{"formula": "As2CdFeNa2", "sg": "P-4m2", "xc": "DFT-PBEsol", "lattice constant a [Å]": 4.147, "lattice constant c [Å]": 7.209, "density [g/cm³]": 4.875, "mean distance to the nearest neighbour [Å]": 2.768, "shortest distance between two atoms [Å]": 2.627}
{"formula": "IrO4Ru", "sg": "P-42_1m", "xc": "DFT (r2SCAN)", "lattice constant a [Å]": 4.493, "lattice constant c [Å]": 6.295}
{"formula": "MoP2", "sg": "Cmc2_1", "case": "Si_{P} (4-fold site), 1 in 24", "xc": "DFT-PBE", "lattice constant a [Å]": 3.161, "lattice constant b [Å]": 11.24, "lattice constant c [Å]": 5.009, "mean distance from the doped site to its nearest neighbour [Å]": 2.236, "change in volume per atom [%]": 0.226}
{"formula": "WC-type CTa", "xc": "DFT-PBE", "lattice constant a [Å]": 3.055, "lattice constant c [Å]": 2.878, "density [g/cm³]": 13.77, "mean distance to the nearest neighbour [Å]": 2.276, "shortest distance between two atoms [Å]": 2.276, "experiment": "CTa (fcc, Fm-3m): density = 14.5 g/cm³"}
{"formula": "CdMgO4Zn2", "sg": "P3m1", "xc": "DFT-PBE", "lattice constant a [Å]": 3.355, "lattice constant c [Å]": 21.95}
{"formula": "GaN3ScY", "sg": "P3m1", "case": "under -3% of biaxial strain in the (0001) plane", "xc": "DFT-PBE", "lattice constant a [Å]": 3.170, "lattice constant c [Å]": 7.891}
{"formula": "Ge2STe", "sg": "Cm", "xc": "DFT-PBEsol", "lattice constant a [Å]": 7.202, "lattice constant b [Å]": 3.971, "lattice constant c [Å]": 6.838}
{"formula": "FeSi-type OsSi", "sg": "P213", "xc": "DFT-PBEsol", "lattice constant a [Å]": 4.749, "density [g/cm³]": 13.54, "mean distance to the nearest neighbour [Å]": 2.380, "shortest distance between two atoms [Å]": 2.380, "experiment": "a = 4.729 Å (cubic FeSi type, 300 K), density = 13.71 g/cm³ (FeSi type)"}